Calculated properties

compound  space group  system  functional  result
Sn2Ge2Se2STe  Pm, No. 6  -  LDA  mixing energy relative to Sn2Ge2Se3Te and Sn2Ge2S3Te in the Pm structure 0.553 meV per atom; G_VRH 22.83 GPa; E_Hill 56.72 GPa; highest Γ-point phonon frequency of the simulation cell 264.0 cm⁻¹; Poisson's ratio (Voigt–Reuss–Hill average) 0.242
BeCo2Si  Fm-3m  (110) surface, 7.5 Å film  AM05  calculated band gap 0.00 eV
TaWMoP3  P3m1, No. 156  -  PBE  average DOS within approximately ±0.4 eV of the Fermi level 0.401 states/eV per atom
cadmium tin diarsenide  R-3m, No. 166  Zn substitutional on Cd (Zn_Cd), 1 out of 7  PBEsol  unit-cell parameter a 3.975 Å; unit cell dimension c 19.23 Å; doped-site bond distance d_avg, averaged over the 6 nearest neighbours 2.681 Å; relative variation of the volume per atom -1.225 %